DFT results

* TaV2W3 (space group P4/mmm): r2SCAN lattice constant a 3.123 Å, lattice constant c 9.376 Å
* delta-Al₃Pd₂, Cu incorporated on the Pd sublattice (Cu_Pd), substitution level 1/18: r2SCAN lattice constant a 4.216 Å, lattice constant c 5.146 Å, mean distance from the doped site to its 11 nearest neighbours 2.665 Å, change in volume per atom -0.371 %
* Pt₂YMg₄ (space group P4₂/mnm): r2SCAN lattice constant a 7.947 Å, lattice constant c 4.444 Å
* RuZrBa₂O₆ (space group I4/mmm), N incorporated on the O sublattice (N_O), substitution level 1/18: r2SCAN lattice constant a 5.807 Å, lattice constant c 8.196 Å, mean distance from the doped site to its 2 nearest neighbours 2.020 Å, change in volume per atom 0.443 %